Q: What does HSE06+D3(BJ) give for C6H8N2O2 in P21/c (remark: without LO-TO splitting)?
A: The highest optical phonon frequency at Γ is 3219 cm⁻¹.

Q: What does HSE06 give for MgMnRu2 in R-3m (ε_biax = -1.5% in the (0001) plane)?
A: The electronic DOS in a window of about ±0.4 eV centered on the Fermi energy is 0.619 states/eV per atom, the spin polarization ratio near the Fermi energy is -25.64 % and the highest spin moment of any atom is 3.716 Bohr magnetons.

Q: What does r²SCAN give for Zn2In2As2SeS in Pm?
A: The distance from zinc to the closest atom in its first coordination shell is 2.419 Å and the maximum first-shell bond length around zinc is 2.583 Å.

Task: estimate the RPA@r2SCAN result for TaCo in P21/m.
Answer: formation energy per atom -0.16 eV per atom

Task: estimate the HSE06 result for MgPbSnTe3 in P3m1 (-1.5% uniaxial strain parallel to [0001]).
Answer: lattice constant a 4.460 Å, c-axis length 10.73 Å, crystal density 6.585 g/cc, mean nearest-neighbour (NN) spacing 3.091 Å, distance from lead to the closest atom in its first coordination shell 3.208 Å and maximum first-shell bond length around lead 3.259 Å

Q: What does PBEsol give for ScAlPAs in I41md?
A: The formation energy per atom is -0.79 eV per atom.

Q: What does r²SCAN give for ordered IrNiGe0.5Si0.5 in P4mm?
A: The theoretical bandgap energy is 0.00 eV.

Q: What does r2SCAN+rVV10 give for CS2 in Pa-3?
A: The theoretical bandgap energy is 3.38 eV.

Q: What does optB88-vdW give for NbMo2Pt2Ga6 in Cm (in the NbMo2Pt2Al6 lattice)?
A: The electronic DOS in a window of about ±0.4 eV centered on the Fermi energy is 0.602 states/eV per atom.

Task: estimate the MGGAC result for ordered PbS0.2Se0.8 in Immm (remark: doubtful).
Answer: conduction-band effective mass 0.18 m0

Task: estimate the HSE06@PBE result for a two-dimensional structure of Sn3TeSeS4 (remark: doubtful).
Answer: ionization potential (IP) 6.51 eV

Q: What does PET-MAD-S 1.6 (machine-learned potential) give for TiCdMg2 in P4/mmm?
A: The mean atomic volume is 19.8 Å³/atom.

Q: What does r²SCAN give for MnGe in P6/mmm (ferromagnetic)?
A: The magnetic moment is 1.10 μ_B/atom.
Measurements on MnGe (B20, P213) find a saturation moment per atom of 0.95 μB (in a saturating field, 5 K, approximate; field-induced technical saturation above about 13 T, helimagnet, magnetization curves).

Task: estimate the EAM (force field) result for CoAl8 in I4/mmm (remark: doubtful: the cell is unstable against strain in DFT).
Answer: compression modulus 88 GPa

Q: What does PBEsol give for InAl2C in P63/mmc (at 4 gigapascals)?
A: The electronic DOS in a window of about ±0.2 eV centered on the Fermi energy is 0.133 states/eV per atom.

Task: estimate the r²SCAN result for Fe2Ga3 in P-3m1.
Answer: magnetic moment 0.89 μ_B/atom

Q: What does MACE-MPA-0 (machine-learned potential) give for Sr4ZnCdSi4O2S12 in P-4?
A: The GH is 18.30 GPa, the Young's modulus (Voigt–Reuss–Hill average) is 47.86 GPa, the C11 is 73.79 GPa, the C12 is 33.19 GPa, the C13 is 22.94 GPa and the C33 is 68.58 GPa.

Q: What does r2SCAN+rVV10 give for CaMgAuSi2 in I-4m2 (in the SrMgAuSi2 lattice)?
A: The theoretical bandgap energy is 0.00 eV.

Q: What does PBEsol give for HfGe in Pnma (on the lattice of HfSi)?
A: The electronic DOS in a window of about ±0.4 eV centered on the Fermi energy is 0.246 states/eV per atom, the GH is 94.77 GPa, the Young's modulus (Voigt–Reuss–Hill average) is 243.1 GPa, the Poisson's ratio from the Hill-averaged bulk and shear moduli is 0.283, the polycrystalline longitudinal sound velocity is 5.003 km s⁻¹ and the vt (polycrystal) is 2.753 km s⁻¹.

Task: estimate the PBEsol result for BaBiS3 in P-1.
Answer: crystal density 5.400 g/cc, mean nearest-neighbour (NN) spacing 2.731 Å, lattice constant a 6.315 Å, unit-cell edge length b 7.508 Å, c-axis length 7.521 Å and avg. NN distance at the S site (2 neighbors) 2.694 Å

Task: estimate the r2SCANh result for Y3LuS4Te2 in P1 (Cm-ordered).
Answer: theoretical bandgap energy 2.71 eV

Q: What does PBEsol+DMFT give for Ta4CrFe3 in I4/mmm (I4/mmm ordering, 42% unlike pairs)?
A: The theoretical bandgap energy is 0.00 eV.

Task: estimate the HSE06 result for U2NiAgSn2 in P-6m2.
Answer: theoretical bandgap energy 0.00 eV

Task: estimate the HSE06 result for Ba2TaPbO6 in P4/mmm.
Answer: electronic DOS in a window of about ±0.2 eV centered on the Fermi energy 0.067 states/eV per atom, GH 68.80 GPa, Young's modulus (Voigt–Reuss–Hill average) 172.7 GPa, C11 272.7 GPa, C12 71.17 GPa and C13 49.53 GPa